{"formula": "solid C3H9Cl3N2Si (SMILES CN(C)N(C)[Si](Cl)(Cl)Cl)", "case": "molecular crystal, space group P21/c, Z = 4 in the primitive cell", "xc": "rev-vdW-DF2", "remark": "this method missed its lab check on differences between like compounds; probably too high, as the crystal has no thermal expansion or disorder", "entropy change from crystal to vapour at 298 K and a pressure of 1 bar [J/(mol K)]": 195}
{"formula": "solid Co(tBu-amd)2", "case": "molecular crystal, space group Aea2, 2 formula units per primitive cell", "xc": "rev-vdW-DF2", "remark": "this method missed its lab check on differences between like compounds; probably too high, as the crystal has no thermal expansion or disorder; a very soft mode may overstate the entropy and pressure", "entropy change from crystal to vapour at 298 K and a pressure of 1 bar [J/(mol K)]": 287}
{"formula": "solid Zr(C5H4Me)2Cl2", "case": "molecular crystal, space group Pnma, 4 formula units per primitive cell, hypothetical packing copied from the Hf analogue", "xc": "rev-vdW-DF2", "remark": "this method missed its lab check on differences between like compounds; probably too high, as the crystal has no thermal expansion or disorder", "entropy change from crystal to vapour at 298 K and a pressure of 1 bar [J/(mol K)]": 220}
{"formula": "solid Sn(tBu)2(C5H4NSe)2 (C5H4NSe has SMILES [Se-]c1ccccn1)", "case": "molecular crystal, space group C2, 1 formula unit per primitive cell", "xc": "rev-vdW-DF2", "remark": "this method missed its lab check on differences between like compounds; probably too high, as the crystal has no thermal expansion or disorder", "entropy change from crystal to vapour at 298 K and a pressure of 1 bar [J/(mol K)]": 229}
{"formula": "solid Zn4(C4H10NO)3(OMe)(Me)4 (C4H10NO has SMILES CCN([O-])CC)", "case": "molecular crystal, space group R3, 1 formula unit per primitive cell", "xc": "rev-vdW-DF2", "remark": "this method missed its lab check on differences between like compounds; probably too high, as the crystal has no thermal expansion or disorder", "entropy change from crystal to vapour at 298 K and a pressure of 1 bar [J/(mol K)]": 249}
{"formula": "sublimation Cu2(C10H17N2)2(s) → Cu2(C10H17N2)2(g) (C10H17N2 has SMILES CC1(C)CC2CC(C)(C)[N-]C2=N1)", "case": "molecular solid, Pbca (No. 61), 4 formula units per unit cell", "xc": "rev-vdW-DF2", "remark": "this method missed its lab check on differences between like compounds; probably too high, as the crystal has no thermal expansion or disorder", "entropy change from crystal to vapour at 298 K and a pressure of 1 bar [J/(mol K)]": 232}
{"formula": "solid Ru(C5H4F)2 (C5H4F has SMILES Fc1cc[cH-]c1)", "case": "molecular crystal, space group P21/c, Z = 4 in the primitive cell, hypothetical structure based on the Fe analogue", "xc": "rev-vdW-DF2", "remark": "this method missed its lab check on differences between like compounds; probably too high, as the crystal has no thermal expansion or disorder", "entropy change from crystal to vapour at 298 K and a pressure of 1 bar [J/(mol K)]": 208}
{"formula": "sublimation 1/2 Ga2(mmp)2(Me)4(s) → GaC7H17O2(g)", "case": "molecular crystal, space group P21/c, Z = 2 in the primitive cell, hypothetical structure based on the In analogue", "xc": "rev-vdW-DF2", "remark": "this method missed its lab check on differences between like compounds; probably too high, as the crystal has no thermal expansion or disorder", "entropy change from crystal to vapour at 298 K and a pressure of 1 bar [J/(mol K)]": 224}
{"formula": "solid-phase ZrBr4", "case": "molecular crystal, space group Pa-3, 8 formula units per primitive cell, hypothetical packing copied from the Ti analogue", "xc": "rev-vdW-DF2", "remark": "this method missed its lab check on differences between like compounds; probably too high, as the crystal has no thermal expansion or disorder; the real compound may be bridged, and far less volatile", "entropy change from crystal to vapour at 298 K and a pressure of 1 bar [J/(mol K)]": 161}
{"formula": "sublimation Al2(C2H6NO)2(Et)4(s) → Al2(C2H6NO)2(Et)4(g) (C2H6NO has SMILES NCC[O-])", "case": "molecular crystal, space group P21/c, Z = 2 in the primitive cell", "xc": "rev-vdW-DF2", "remark": "this method missed its lab check on differences between like compounds; probably too high, as the crystal has no thermal expansion or disorder", "entropy change from crystal to vapour at 298 K and a pressure of 1 bar [J/(mol K)]": 261}
{"formula": "the sublimation 1/2 Zn2(S2CNEt2)2(Et)2(s) → ZnC7H15NS2(g)", "case": "molecular crystal, space group P21/c, 2 formula units per primitive cell", "xc": "rev-vdW-DF2", "remark": "this method missed its lab check on differences between like compounds; probably too high, as the crystal has no thermal expansion or disorder", "entropy change from crystal to vapour at 298 K and a pressure of 1 bar [J/(mol K)]": 237}
{"formula": "crystalline Rh(acac)3", "case": "molecular crystal, space group P21/c, Z = 4 in the primitive cell, hypothetical structure based on the Cr analogue", "xc": "rev-vdW-DF2", "remark": "this method missed its lab check on differences between like compounds; probably too high, as the crystal has no thermal expansion or disorder", "entropy change from crystal to vapour at 298 K and a pressure of 1 bar [J/(mol K)]": 272}
{"formula": "sublimation Ga2(dmae)2(Me)4(s) → Ga2(dmae)2(Me)4(g)", "case": "molecular crystal, space group Pna21, hypothetical packing copied from the In analogue", "xc": "rev-vdW-DF2", "remark": "this method missed its lab check on differences between like compounds; probably too high, as the crystal has no thermal expansion or disorder", "entropy change from crystal to vapour at 298 K and a pressure of 1 bar [J/(mol K)]": 241}
{"formula": "Ga(C7H13N)Cl2H (solid, SMILES for C7H13N: C1CN2CCC1CC2)", "case": "molecular crystal, space group Pbcm, 4 formula units per primitive cell", "xc": "rev-vdW-DF2", "remark": "this method missed its lab check on differences between like compounds; probably too high, as the crystal has no thermal expansion or disorder", "entropy change from crystal to vapour at 298 K and a pressure of 1 bar [J/(mol K)]": 192}
{"formula": "sublimation 1/2 Cu2(C10H21N2)2(s) → CuC10H21N2(g) (C10H21N2 has SMILES CCC(C)N=C(C)[N-]C(C)CC)", "case": "crystalline molecular solid, C2/c, 2 formula units per primitive unit cell, crystallographic disorder removed in the model", "xc": "rev-vdW-DF2", "remark": "this method missed its lab check on differences between like compounds; probably too high, as the crystal has no thermal expansion or disorder; the crystal's structure is less sure, from a coarse mesh; a very soft mode may overstate the entropy and pressure", "entropy change from crystal to vapour at 298 K and a pressure of 1 bar [J/(mol K)]": 254}
{"formula": "sublimation Cu2(iPr-guan)2(s) → Cu2(iPr-guan)2(g)", "case": "molecular crystal, C2221, Z = 2 (primitive cell)", "xc": "rev-vdW-DF2", "remark": "this method missed its lab check on differences between like compounds; probably too high, as the crystal has no thermal expansion or disorder", "entropy change from crystal to vapour at 298 K and a pressure of 1 bar [J/(mol K)]": 240}
{"formula": "reaction Nb4Cl16F4(cr) = Nb4Cl16F4(g)", "case": "crystalline molecular solid, P-1 symmetry, primitive-cell Z = 1", "xc": "rev-vdW-DF2", "remark": "this method missed its lab check on differences between like compounds; probably too high, as the crystal has no thermal expansion or disorder", "entropy change from crystal to vapour at 298 K and a pressure of 1 bar [J/(mol K)]": 237}
{"formula": "solid Co(SiF3)(CO)4", "case": "molecular crystal, space group Cmce, 4 formula units per primitive cell", "xc": "rev-vdW-DF2", "remark": "this method missed its lab check on differences between like compounds; probably too high, as the crystal has no thermal expansion or disorder", "entropy change from crystal to vapour at 298 K and a pressure of 1 bar [J/(mol K)]": 193}
{"formula": "sublimation Zn2(C8H18NO)2(Et)2(s) → Zn2(C8H18NO)2(Et)2(g) (C8H18NO has SMILES CC(CC(C)(C)[O-])N(C)C)", "case": "crystalline molecular solid, P-1 symmetry, primitive-cell Z = 1", "xc": "rev-vdW-DF2", "remark": "this method missed its lab check on differences between like compounds; probably too high, as the crystal has no thermal expansion or disorder", "entropy change from crystal to vapour at 298 K and a pressure of 1 bar [J/(mol K)]": 252}
{"formula": "solid Sb4O6 (SMILES [O]1[Sb]2[O][Sb]3[O][Sb]1[O][Sb]([O]2)[O]3)", "case": "molecular crystal, space group Fd-3m, 2 formula units per primitive cell", "xc": "rev-vdW-DF2", "remark": "this method missed its lab check on differences between like compounds; probably too high, as the crystal has no thermal expansion or disorder", "entropy change from crystal to vapour at 298 K and a pressure of 1 bar [J/(mol K)]": 199}
{"formula": "solid-phase V(C5H5)2", "case": "molecular crystal, space group P21/c, Z = 2 in the primitive cell", "xc": "rev-vdW-DF2", "remark": "this method missed its lab check on differences between like compounds; probably too high, as the crystal has no thermal expansion or disorder; a very soft mode may overstate the entropy and pressure", "entropy change from crystal to vapour at 298 K and a pressure of 1 bar [J/(mol K)]": 179}
{"formula": "reaction Cu(OAc)(cr) = Cu(OAc)(g)", "case": "structural motif: chains, space group: P21/m, formula units per primitive cell: 4", "xc": "rev-vdW-DF2", "remark": "this method missed its lab check on differences between like compounds; probably too high, as the crystal has no thermal expansion or disorder; a free molecule has an imaginary mode", "entropy change from crystal to vapour at 298 K and a pressure of 1 bar [J/(mol K)]": 201}
{"formula": "release of one mole of TaCl4F gas from 1/4 mol of crystalline Ta4Cl16F4", "case": "crystalline molecular solid, I-4 symmetry, primitive-cell Z = 1", "xc": "rev-vdW-DF2", "remark": "this method missed its lab check on differences between like compounds; probably too high, as the crystal has no thermal expansion or disorder", "entropy change from crystal to vapour at 298 K and a pressure of 1 bar [J/(mol K)]": 190}
{"formula": "solid-phase Ni(C5H5)2", "case": "crystalline molecular solid, P21/c, 2 formula units per primitive unit cell, crystallographic disorder removed in the model", "xc": "rev-vdW-DF2", "remark": "this method missed its lab check on differences between like compounds; probably too high, as the crystal has no thermal expansion or disorder", "entropy change from crystal to vapour at 298 K and a pressure of 1 bar [J/(mol K)]": 180}